formula; space group; system; functional; remark; result
IrNi8; I4/mmm; -; DFT (PBEsol); -; "density of states within about 0.2 eV of the Fermi level 1.510 states/eV per atom; spin polarisation near the Fermi level -57.55 %; shear modulus (Hill average) 110.2 GPa; Young's modulus (Hill average) 286.9 GPa; elastic constant C11 419.9 GPa; elastic constant C12 111.9 GPa"
Mn2PtAl3; Pmmm; spins parallel; DFT (PBEsol); doubtful: the k-mesh, or the interpolation on it, may be too coarse; "lattice constant a 2.928 Å; lattice constant b 3.042 Å"
Na3NO3Se; R3c; -; HLE17; doubtful; hole mass (harmonic mean over directions) 9.096 m_e
C2H6N10O2; P-1; at 6 gigapascals; r2SCAN+D3(BJ); without LO-TO splitting; highest zone-center phonon 3297 cm⁻¹
Nb2Sn3S10; C2/m; +4.5% shear strain between [010] and [100]; rVV10; -; "hole mass (harmonic mean over directions) 1.584 m_e; energy relative to the unstrained cell 2.519 meV/atom; shear stress 1.569 GPa"
ordered CaAl1.5Ga2.5; P2; -; HSE12+SOC; doubtful: it includes the strain energy of another functional's geometry; energy relative to the C222 order 46.26 meV/atom
Al3Ga4N4P3; Imm2; +4.5% uniaxial strain along [010], other dimensions held; rev-vdW-DF2; -; "density of states within about 0.4 eV of the Fermi level 0.048 states/eV per atom; energy relative to the unstrained cell 19.94 meV/atom; uniaxial stress, positive in tension 9.229 GPa"
Eu2InBi5; I4/mmm; -; DFT (PBEsol); not the ground state; magnetic moment 1.70 μB per atom
Ti5Mo3; P4/mmm; -0.75% uniaxial strain along [001]; hybrid DFT (HSE06); -; density of states within about 0.2 eV of the Fermi level 0.928 states/eV per atom
V6SnPb; Pm-3; -; MS-PBEl; -; volume 15.4 Å³ per atom
Mo2C; Pbcn; +0.5% biaxial strain in the (100) plane; MACE-MPA-0 (machine-learned potential); -; "energy relative to the unstrained cell 0.760 meV/atom; mean in-plane stress, positive in tension 1.958 GPa"
Nb5MoSi2; P-4m2; -; DFT (r2SCAN); -; density of states within about 0.2 eV of the Fermi level 0.913 states/eV per atom
cubic perovskite KMnCl3; -; at 4 gigapascals; PBEsol+SOC; -; magnetic moment 0.00 μB per atom
LiAlSiS4; I-4; -; DD-RSH-CAM; -; calculated band gap 5.27 eV
MoRu3Ge4; R3; -; DFT (PBEsol); -; formation energy -0.26 eV per atom
ordered RbMg0.5Cd0.5F3; Fm-3m; (001)-plane biaxial strain: +2%; DFT (PBEsol); -; "energy relative to the unstrained cell 4.713 meV/atom; mean in-plane stress, positive in tension 2.432 GPa"
RbAgC2; P4_2/mmc; same cell size and shape as CsAgC2; DFT (LDA); doubtful: it relaxed to a cell whose proportions differ from the given one's by over 8%; calculated band gap 2.46 eV
NbCrW4CN5; Pm; -; HSEsol; -; calculated band gap 0.00 eV
PbO2; I41/amd; +3% biaxial strain in the (100) plane, other dimensions held; optPBE-vdW; -; "density of states within about 0.2 eV of the Fermi level 0.766 states/eV per atom; energy relative to the unstrained cell 17.06 meV/atom; mean in-plane stress, positive in tension 5.271 GPa"
VMnAl2; P4/mmm; (001)-plane biaxial strain: +1.5%; DFT (PBEsol); -; "lattice constant a 2.731 Å; lattice constant c 7.183 Å; density 4.953 g/cm³; mean distance to the nearest neighbour 2.601 Å; shortest distance from Mn to its first shell of neighbours 2.563 Å; longest distance from Mn to its first shell of neighbours 2.731 Å"
SmSF; P4/nmm; at 12 gigapascals; DFT (PBEsol); -; change in volume -9.645 %
IrPtAg2Al4; P4mm; +3% uniaxial strain along [100]; DFT (r2SCAN); -; "density of states within about 0.2 eV of the Fermi level 0.287 states/eV per atom; energy relative to the unstrained cell 3.861 meV/atom; uniaxial stress, positive in tension 1.703 GPa"
Rb2PuO2Cl4; C2/m; (001)-plane biaxial strain: +1.6%; mBEEF; -; "largest spin moment on one atom 2.101 μB; energy relative to the unstrained cell 0.621 meV/atom; mean in-plane stress, positive in tension 0.365 GPa"
TiWN; P4/nmm; -; AM05; -; density of states within about 0.2 eV of the Fermi level 0.636 states/eV per atom
TiNbPd8; P4/m; -; hybrid DFT (HSE06); doubtful: it includes the strain energy of another functional's geometry; formation energy -0.52 eV per atom
FePt4PdAs; P4/mmm; on the lattice of FePt4PdP; DFT (LDA); -; "density of states within about 0.4 eV of the Fermi level 0.539 states/eV per atom; largest spin moment on one atom 3.326 μB"
C5H13Cl3N2Cd; P2_1; -; optB88-vdW; -; electron effective mass 1.30 electron masses
Ta2TiSiC4; P3m1; (10-10)-plane biaxial strain: +1%; DFT (r2SCAN); -; "density of states within about 0.2 eV of the Fermi level 0.463 states/eV per atom; energy relative to the unstrained cell 2.503 meV/atom; mean in-plane stress, positive in tension 3.089 GPa"
FrCrTe2; R-3m; -; AM05+U; -; largest spin moment on one atom 3.506 μB
Sc3Au2Cu; P-3m1; -; DFT (r2SCAN); -; "elastic constant C33 166.9 GPa; elastic constant C44 37.77 GPa; Poisson's ratio (Hill average) 0.332; longitudinal speed of sound in a polycrystal 4.310 km/s; transverse speed of sound in a polycrystal 2.161 km/s; elastic Debye temperature 272.1 K"
BeAg2SiTe3S; P1; -; DFT (PBEsol); doubtful; electron effective mass 0.30 electron masses
Ca2Rh3Pt; R-3m; -; PET-OMat-S (machine-learned potential); -; "elastic constant C44 60.78 GPa; Poisson's ratio (Hill average) 0.300; longitudinal speed of sound in a polycrystal 4.838 km/s; transverse speed of sound in a polycrystal 2.585 km/s; elastic Debye temperature 326.5 K"